Ga4TeSeS2, sheet by PBEsol → electron effective mass m* 0.21 mₑ
C3N2H4I (space group C2/m, #12), sheet, 2 ML by r²SCAN+D3(BJ) → electron effective mass m* 5.71 mₑ
ordered InTe0.5Se0.5 (space group P2/m, #10) by r²SCAN+D3(BJ) → electron effective mass m* 0.12 mₑ
TiS3 (space group Cmcm, #63), sheet, 3 ML by HSE06+D3 → electron effective mass m* 0.55 mₑ
Ag2InBS4 (space group I-4, #82) by HSE06 → electron effective mass m* 0.21 mₑ
NaAg2Cl3 (space group I4/mmm, #139) by AM05 → electron effective mass m* 0.31 mₑ
GeBiTe3 (space group P-31m) by r²SCAN+D3(BJ)-ATM (remark: doubtful) → electron effective mass m* 0.20 mₑ
Pb10TeSSe8 (space group P-1, #2) by r2SCAN (remark: doubtful) → electron effective mass m* 0.16 mₑ